Calculated properties

compound  symmetry  case  functional  E_surf [J/m^2]
La3Pd4Ge4  Immm  (103) surface  r2SCAN meta-GGA  1.19
(110) β-NaFeO2-type zinc germanium nitride surface  -  -  r2SCAN meta-GGA  1.80